Calculated properties

InAuZr (space group No. 216), (110) face, 15.9 Å thick film by optB88-vdW (remark: doubtful: it includes the strain energy of another functional's geometry) -> E_surf 1.80 J m-2
BiSrBaF2 (space group No. 107), (100) face, 8.2 Å thick film by SevenNet-0 (machine-learned potential) -> E_surf 0.40 J m-2